[GGA-PBEsol] MgAg₂SnSe₃Te (Cm): V/N = 28.1 Å3/atom
[LDA] CsKLi₂Se₂ (P4mm): V/N = 25.1 Å3/atom